DFT results

compound & symmetry & system & theory & unit-cell edge length a [Å] & average distance from the impurity site to the 4 nearest atoms [Å] & relative change in mean atomic volume [%] \\
\hline
CuZnBi & F-43m & Te substituting for Bi, 6.25% Te & r2SCAN meta-GGA & 6.227 & 2.609 & 0.043 \\